{"compound": "Ge2ZrSnO6", "space_group": "#160", "method": "LAK", "hole effective mass (harmonic mean over directions) [m0]": 2.170}
{"compound": "WMo3S6Se2", "space_group": "#8", "system": "+3% (100) biaxial strain", "method": "PBE+D3(BJ)", "hole effective mass (harmonic mean over directions) [m0]": 0.649, "strain energy Es [meV atom⁻¹]": 24.88, "average in-plane stress (tensile positive) [GPa]": 7.243}
{"compound": "W3MoS6Te2", "space_group": "#6", "method": "PBE+D3(BJ)", "hole effective mass (harmonic mean over directions) [m0]": 0.842, "Voigt–Reuss–Hill shear modulus [GPa]": 42.32, "modulus of elasticity (Hill average) [GPa]": 102.0, "Poisson's ratio (Hill)": 0.205}
{"compound": "KLaSn2O6", "space_group": "#38", "method": "r2SCAN meta-GGA", "remark": "doubtful", "hole effective mass (harmonic mean over directions) [m0]": 2.012}
{"compound": "Ga2SeS", "space_group": "#187", "system": "under uniaxial strain of +2% in the [1-100] direction", "method": "PBE+D3(BJ)", "hole effective mass (harmonic mean over directions) [m0]": 0.269, "strain energy Es [meV atom⁻¹]": 2.432, "uniaxial stress σ (positive in tension) [GPa]": 1.786}
{"compound": "Hf4ZrSe10", "space_group": "#164", "system": "(0001) in-plane biaxial strain of +2.4%, no out-of-plane cell relaxation", "method": "PBE+D3(BJ)", "hole effective mass (harmonic mean over directions) [m0]": 0.442, "strain energy Es [meV atom⁻¹]": 11.75, "average in-plane stress (tensile positive) [GPa]": 3.133}
{"compound": "Sc3C2I", "space_group": "#164", "system": "lattice fixed to that of Y3C2I", "method": "DFT (PBE)", "hole effective mass (harmonic mean over directions) [m0]": 0.391}
{"compound": "BaSr2Sn3O9", "space_group": "P4/mmm", "method": "r2SCAN meta-GGA", "remark": "doubtful", "hole effective mass (harmonic mean over directions) [m0]": 1.476}